Formula, Symmetry, Method, Remark, Theoretical band gap E_g [eV]
spinel Cr2HgO4, -, PBE0, -, 3.2
cubic Tm2CO, Fd-3m, r²SCAN, 4f levels left out, 0.0